DFT results

In the lab, GeS2 (amorphous) shows a shear modulus of 8.9 GPa and a Young's modulus of 20 GPa.
Task: estimate the r²SCAN+rVV10 result for germanium disulphide (P6₂22, #180).
Answer: shear modulus 6 GPa and Young's modulus 16 GPa

Task: estimate the GGA-PBEsol result for NbNiC (P4/mmm, #123).
Answer: density 8.16 g/cm³, energy above competing phases 67 meV/atom and states at Fermi level 0.81 per eV per atom

Task: estimate the r²SCAN result for Mg₂ZrAu (P3, #143).
Answer: energy of formation -0.37 eV per atom

Q: What does r²SCAN give for CuAl₂S₄ (Fd-3m, #227)?
A: The density is 3.36 g/cm³, the energy above competing phases is 47 meV/atom, the cohesive energy is 4.23 eV/atom and the states at Fermi level is 0.53 per eV per atom.

Q: What does r²SCAN give for MoCoPt₂ (Cmcm, #63)?
A: The density is 15.89 g/cm³, the energy above competing phases is 99 meV/atom, the cohesive energy is 5.62 eV/atom and the states at Fermi level is 0.64 per eV per atom.

Task: estimate the r²SCAN result for the (101) surface of Zr2Rh3Si4 (Cmce).
Answer: surface energy 1.69 J/m²

Q: What does r²SCAN+rVV10 give for FeCoRhSbAs₄ (Pc, #7)?
A: The net moment is 0.00 μB per atom.

Task: estimate the r²SCAN result for a TaNbO₄(001) slab (P2₁, #4).
Answer: surface energy 1.24 J/m²

Task: estimate the r²SCAN+rVV10 result for Ag2InSbO6 (P-1).
Answer: density 7.09 g/cm³, energy above competing phases 33 meV/atom and cohesive energy 4.00 eV/atom

Q: What does r²SCAN give for Ta2OsC (P63/mmc)?
A: The energy of formation is -0.44 eV per atom.

Q: What does r²SCAN give for MgNiFeRuO₆ (R3, #146)?
A: The shear modulus is 87 GPa and the Young's modulus is 225 GPa.

Q: What does r²SCAN give for Ti₆MnAs (Pm-3, #200)?
A: The volume is 16.0 Å³ per atom.

Experimentally, Cr2N (P-31m) has a bulk modulus of 275 GPa.
Task: estimate the r²SCAN result for chromium heminitride (Pnnm, #58).
Answer: bulk modulus 134 GPa

Q: What does r²SCAN give for YSi₅ (P-3m1, #164)?
A: The density is 3.14 g/cm³, the cohesive energy is 4.87 eV/atom and the states at Fermi level is 0.091 per eV per atom.

Task: estimate the r²SCAN result for Ba₄BiFe₅O₁₃ (P6₃mc, #186).
Answer: largest atomic moment 3.79 μB, magnetisation 0.00 T and lead of parallel spins over the best other order -393 meV per magnetic atom

Q: What does r²SCAN give for WMo₂N₃ (Cm, #8)?
A: The energy of formation is -0.52 eV per atom.

Task: estimate the r²SCAN+rVV10 result for In₂UO₆ (P321, #150).
Answer: energy of formation -2.46 eV per atom

Q: What does r²SCAN give for NaTaN₂ (R-3m, #166)?
A: The energy of formation is -1.12 eV per atom.

Task: estimate the r²SCAN+rVV10 result for MgPd₅P₄ (Pmm2, #25).
Answer: net moment 0.00 μB per atom

Q: What does HSE give for Cu₄PdO₅ (Cccm, #66)?
A: The energy of formation is -0.69 eV per atom.

Q: What does HSE give for Cs₂HgS₂ (C2/m, #12)?
A: The calculated least direct gap is 3.15 eV and the calculated band gap with spin-orbit coupling is 3.09 eV.

Q: What does r²SCAN give for Mn₂Fe₃Ge (P6₃/mmc, #194)?
A: The bulk modulus is 123 GPa.

Q: What does r²SCAN+U give for Mn₂CrO₆ (P4₂/mnm, #136)?
A: The bulk modulus is 252 GPa.

Task: estimate the r²SCAN result for ScGaO (P-3).
Answer: net moment 0.00 μB per atom

Task: estimate the r²SCAN result for Pb₃Os₂O₈ (P2, #3).
Answer: energy of formation -1.18 eV per atom

Task: estimate the r²SCAN result for a VCo₄(101) slab (I4/m, #87).
Answer: surface energy 2.80 J/m²

Q: What does GGA-PBEsol give for a Fe₂Pd₃CuAl₆(0001) slab (P-3m1, #164)?
A: The work function is 4.21 eV.

Q: What does r²SCAN give for Ti2Mn4AlSi (P4/mmm) (remark: the magnetic order is undecided)?
A: The net moment is 1.00 μB per atom.

Task: estimate the r²SCAN result for Mn₂Ni₂GaAs (P2₁/m, #11).
Answer: energy of formation -0.35 eV per atom

Q: What does HSE give for cupric pyrophosphate (Cmcm, #63)?
A: The calculated least direct gap is 4.16 eV.

Q: What does r²SCAN+rVV10 give for Ta2NiO4Se2 (Cmmm)?
A: The volume is 15.4 Å³ per atom.

Task: estimate the r²SCAN+rVV10 result for Ho₂CrO₂S₄ (P2₁/m, #11).
Answer: density 5.59 g/cm³, energy above competing phases 150 meV/atom and states at Fermi level 0.21 per eV per atom